## Ba₂PdGe₆ in P3̄m1
r2SCAN meta-GGA results
Vzz(Ba): -1.72 ×10²¹ V/m²
EFG asymmetry parameter η at the Ba site: 0.00
Ba NQCC (absolute value): 9.82 MHz
highest-frequency Ba NQR line: 4.91 MHz
Vzz(Pd): -9.30 ×10²¹ V/m²
EFG asymmetry parameter η at the Pd site: 0.00

## NdZnTl in P63/mmc
r2SCAN meta-GGA results
Vzz(Zn): 5.89 ×10²¹ V/m²
EFG asymmetry parameter η at the Zn site: 0.00
Zn NQCC (absolute value): 17.4 MHz
highest-frequency Zn NQR line: 5.21 MHz
Vzz(Tl): 11.6 ×10²¹ V/m²
EFG asymmetry parameter η at the Tl site: 0.00

## Ac₂ScMoO₆ in P2₁/c
r2SCAN+U results
Vzz(Mo): 0.55 ×10²¹ V/m²
EFG asymmetry parameter η at the Mo site: 0.94
Mo NQCC (absolute value): 0.293 MHz
highest-frequency Mo NQR line: 0.078 MHz

## CaAg₂InF₈ in P2/m
r2SCAN meta-GGA results
Vzz(Ag): 10.5 ×10²¹ V/m²
EFG asymmetry parameter η at the Ag site: 0.76
Vzz(Ca): -0.96 ×10²¹ V/m²
EFG asymmetry parameter η at the Ca site: 0.95
Ca NQCC (absolute value): 0.951 MHz
highest-frequency Ca NQR line: 0.184 MHz

## Ac₂AgO₄ in I4/mmm
r2SCAN meta-GGA results
Vzz(Ag): 10.8 ×10²¹ V/m²
EFG asymmetry parameter η at the Ag site: 0.00
Vzz(Ac): 4.78 ×10²¹ V/m²
EFG asymmetry parameter η at the Ac site: 0.00

## K₂MgSiSe₄ in I4̄2m
r2SCAN+rVV10 results
Vzz(K): 2.71 ×10²¹ V/m²
EFG asymmetry parameter η at the K site: 0.59
K NQCC (absolute value): 3.95 MHz
highest-frequency K NQR line: 2.09 MHz
Vzz(Mg): -1.13 ×10²¹ V/m²
EFG asymmetry parameter η at the Mg site: 0.00

## MnSn₂I₆ in P3̄1m
r2SCAN+U+rVV10 results
Vzz(I): 4.91 ×10²¹ V/m²
EFG asymmetry parameter η at the I site: 0.84
I NQCC (absolute value): 81.7 MHz
highest-frequency I NQR line: 22.2 MHz

## VWFe₂ in P4/mmm
r2SCAN meta-GGA results
Vzz(V): -0.91 ×10²¹ V/m²
EFG asymmetry parameter η at the V site: 0.00
V NQCC (absolute value): 1.14 MHz
highest-frequency V NQR line: 0.245 MHz
Vzz(W): 4.47 ×10²¹ V/m²
EFG asymmetry parameter η at the W site: 0.00

## Y₄Ga₅Ge₂ in P2/m
r2SCAN meta-GGA results
Vzz(Ge): -7.25 ×10²¹ V/m²
EFG asymmetry parameter η at the Ge site: 0.54
Ge NQCC (absolute value): 34.4 MHz
highest-frequency Ge NQR line: 5.59 MHz

## Pb2VO2(SeO3)2Cl in P21
r2SCAN meta-GGA results
Vzz(V): -6.01 ×10²¹ V/m²
EFG asymmetry parameter η at the V site: 0.68
V NQCC (absolute value): 7.55 MHz
highest-frequency V NQR line: 1.54 MHz
Vzz(Cl): -1.76 ×10²¹ V/m²
EFG asymmetry parameter η at the Cl site: 0.20

## Sc₂CoPd in P4/mmm
r2SCAN meta-GGA results
Vzz(Sc): -0.34 ×10²¹ V/m²
EFG asymmetry parameter η at the Sc site: 0.24
Sc NQCC (absolute value): 1.83 MHz
highest-frequency Sc NQR line: 0.391 MHz
Vzz(Co): -1.45 ×10²¹ V/m²
EFG asymmetry parameter η at the Co site: 0.00

## Sr2CaAlGe2 in Ibam
r2SCAN meta-GGA results
Vzz(Ge): -7.48 ×10²¹ V/m²
EFG asymmetry parameter η at the Ge site: 0.28
Ge NQCC (absolute value): 35.4 MHz
highest-frequency Ge NQR line: 5.87 MHz

## CaZn₂Si₂O₇·H₂O in Aea2
r2SCAN meta-GGA results
Vzz(Si): 2.50 ×10²¹ V/m²
EFG asymmetry parameter η at the Si site: 0.17

## Rb6MgBr8 in Fm-3m
r2SCAN+rVV10 results
Vzz(Rb): 3.45 ×10²¹ V/m²
EFG asymmetry parameter η at the Rb site: 0.62
Rb NQCC (absolute value): 11.1 MHz
highest-frequency Rb NQR line: 5.92 MHz
Vzz(Mg): 0.00 ×10²¹ V/m²

## La₆Ru₃Bi in P2₁/m
r2SCAN meta-GGA results
Vzz(Bi): 14.9 ×10²¹ V/m²
EFG asymmetry parameter η at the Bi site: 0.67
Bi NQCC (absolute value): 152 MHz
highest-frequency Bi NQR line: 24.4 MHz

## BaCa₂Ag₂In₂ in R3̄m
r2SCAN meta-GGA results
Vzz(Ba): -5.57 ×10²¹ V/m²
EFG asymmetry parameter η at the Ba site: 0.00
Ba NQCC (absolute value): 31.8 MHz
highest-frequency Ba NQR line: 15.9 MHz
Vzz(Ca): 0.43 ×10²¹ V/m²
EFG asymmetry parameter η at the Ca site: 0.00